Simulation summary

Crystal  Space group  System  Method  Result  experiment
GdAgTl₆  Fm3̄m  -  DFT-r2SCAN  calculated density 11.54 g/cm3; ΔE vs. competing phases 93 meV per atom; atomisation energy per atom 2.48 eV per atom; total density of states (TDOS) at E_F 0.42 per eV per atom  -
Sr2CoRuO6  I4/m  -  DFT-r2SCAN  calculated density 5.99 g/cm3; ΔE vs. competing phases 12 meV per atom; atomisation energy per atom 5.24 eV per atom  -
FrIBr  I4/mmm  -  DFT-r2SCAN  calculated density 4.54 g/cm3; ΔE vs. competing phases 8 meV per atom  -
lithium disilicate (Li₂Si₂O₅)  C2/c  -  DFT-r2SCAN  calculated density 2.44 g/cm3; atomisation energy per atom 5.80 eV per atom  Li2Si2O5 (phase not stated): density 2.45 g/cm³ (single crystal)
TiMoB₂  Amm2  -  DFT-PBE  calculated density 6.65 g/cm3; ΔE vs. competing phases -22 meV per atom; atomisation energy per atom 6.84 eV per atom; total density of states (TDOS) at E_F 0.19 per eV per atom  -
pyrite-type platinum dibismuthide  -  -  DFT-r2SCAN  calculated density 13.13 g/cm3; ΔE vs. competing phases 11 meV per atom; atomisation energy per atom 3.68 eV per atom; total density of states (TDOS) at E_F 0.28 per eV per atom  density 13.526 g/cm³ (pyrite, 298 K)
double perovskite Ba₂ZnReO₆  -  -  DFT-r2SCAN  calculated density 7.77 g/cm3; ΔE vs. competing phases -5 meV per atom; atomisation energy per atom 5.41 eV per atom  -
Lu₃O₄I  P4/mmm  -  DFT-PBE  calculated density 8.48 g/cm3; ΔE vs. competing phases 160 meV per atom; atomisation energy per atom 6.31 eV per atom  -
high-temperature LaIr₂Si₂  -  -  DFT-PBE  calculated density 10.81 g/cm3; ΔE vs. competing phases 14 meV per atom; atomisation energy per atom 6.63 eV per atom; total density of states (TDOS) at E_F 0.59 per eV per atom  -
CsLiHg₂Br₆  P1̄  -  r2SCAN+rVV10  calculated density 5.61 g/cm3; ΔE vs. competing phases 28 meV per atom; atomisation energy per atom 2.35 eV per atom  -
AgMn₂Te₄  Fd3̄m  -  DFT-PBE  calculated density 6.26 g/cm3; ΔE vs. competing phases 15 meV per atom; atomisation energy per atom 3.02 eV per atom; total density of states (TDOS) at E_F 0.44 per eV per atom  -
ZnMn₂O₃  P4̄m2  -  DFT-r2SCAN  calculated density 4.96 g/cm3; ΔE vs. competing phases 3 meV per atom; atomisation energy per atom 4.55 eV per atom  -
Be₂(BO₃)Cl  R3̄c  -  DFT-r2SCAN  calculated density 2.11 g/cm3; ΔE vs. competing phases -55 meV per atom; atomisation energy per atom 5.98 eV per atom  -
TlCuHfTe₃  Cmmm  -  r2SCAN+rVV10  calculated density 7.99 g/cm3; ΔE vs. competing phases 28 meV per atom; atomisation energy per atom 4.04 eV per atom; total density of states (TDOS) at E_F 0.03 per eV per atom  -
BeMnAl2O6  P-1  -  r2SCAN+U  calculated density 4.18 g/cm3; ΔE vs. competing phases 45 meV per atom  -
S₂O₃Cl₃  P1̄  NSP calculation  r2SCAN+D4  calculated density 2.07 g/cm3  -
Na₂SnS₃  C2/m  -  DFT-r2SCAN  calculated density 3.40 g/cm3; ΔE vs. competing phases -41 meV per atom; atomisation energy per atom 3.41 eV per atom  Na2SnS3 (α (low-temperature), monoclinic, C2/c): density 3.43 g/cm³ (calculated from X-ray cell)
LaPtTe  P6₃/mmc  -  r2SCAN+rVV10  calculated density 10.09 g/cm3; ΔE vs. competing phases 170 meV per atom; atomisation energy per atom 5.61 eV per atom; total density of states (TDOS) at E_F 0.08 per eV per atom  -
Ra₃MoO₆  R3̄  -  DFT-r2SCAN  calculated density 8.02 g/cm3; ΔE vs. competing phases 8 meV per atom; atomisation energy per atom 5.37 eV per atom  -
Li₂CrSiN₄  I4̄  -  DFT-r2SCAN  calculated density 2.99 g/cm3; ΔE vs. competing phases 141 meV per atom; atomisation energy per atom 4.60 eV per atom  -
NbCoPt₂  I4/mmm  -  DFT-r2SCAN  calculated density 15.26 g/cm3; ΔE vs. competing phases 26 meV per atom; atomisation energy per atom 6.18 eV per atom; total density of states (TDOS) at E_F 0.35 per eV per atom  -
TmRhIn  P6̄2m  -  DFT-PBE  calculated density 10.24 g/cm3; ΔE vs. competing phases -7 meV per atom; total density of states (TDOS) at E_F 0.63 per eV per atom  -
sodium trifluoroberyllate (NaBeF₃)  Pm3̄m  -  DFT-r2SCAN  calculated density 3.41 g/cm3; ΔE vs. competing phases 174 meV per atom; atomisation energy per atom 4.66 eV per atom  -
Hf₂Zr₃Au₃B  P6₃/mcm  -  r2SCAN+rVV10  calculated density 12.32 g/cm3; ΔE vs. competing phases 16 meV per atom; atomisation energy per atom 6.05 eV per atom; total density of states (TDOS) at E_F 0.76 per eV per atom  -
CsNa2AuO2  Pnnm  -  DFT-r2SCAN  calculated density 5.66 g/cm3; ΔE vs. competing phases -2 meV per atom; atomisation energy per atom 3.17 eV per atom  -
Li₂ZrTeO₆  R3  -  DFT-r2SCAN  calculated density 5.09 g/cm3; ΔE vs. competing phases -2 meV per atom; atomisation energy per atom 5.12 eV per atom  -
CsTaSe3  Cmc21  -  r2SCAN+rVV10  calculated density 6.06 g/cm3; atomisation energy per atom 4.63 eV per atom  -
RbBaFe4P4  Cmmm  -  DFT-r2SCAN  calculated density 4.82 g/cm3; ΔE vs. competing phases 5 meV per atom; atomisation energy per atom 4.14 eV per atom; total density of states (TDOS) at E_F 0.65 per eV per atom  -
Han purple (BaCuSi₂O₆)  Fmmm  -  DFT-r2SCAN  calculated density 3.80 g/cm3; ΔE vs. competing phases 134 meV per atom; atomisation energy per atom 5.79 eV per atom  -
WSe2  R3m  -  r2SCAN+D4  calculated density 8.69 g/cm3; ΔE vs. competing phases 13 meV per atom  WSe2 (hexagonal, P63/mmc): density 9 g/cm³
potassium carbonate (K₂CO₃)  Pmmn  -  DFT-r2SCAN  calculated density 2.22 g/cm3; atomisation energy per atom 4.86 eV per atom  K2CO3 (monoclinic, P21/c): density 2.43 g/cm³ (given as specific gravity)
Ti₆WSi  Pm3̄  -  DFT-r2SCAN  calculated density 6.35 g/cm3; ΔE vs. competing phases 98 meV per atom; atomisation energy per atom 5.27 eV per atom; total density of states (TDOS) at E_F 0.95 per eV per atom  -